BaHf2O5 [C2/m] / DFT-r2SCAN / rms displacement along one axis at 0 K (Ba): 0.040 Å / rms displacement along one axis at 0 K (Hf): 0.028 Å / rms displacement along one axis at 0 K (O): 0.059 Å
chalcopyrite LiGaTe2 [I-42d] / r2SCAN+rVV10 / highest phonon frequency: 345 cm-1 / highest longitudinal phonon frequency at gamma: 345 cm-1 / mean phonon frequency: 168 cm-1 / Debye temperature of the mean phonon frequency: 323 K / widest phonon gap: 84 cm-1 / zero point energy: 31.3 meV/atom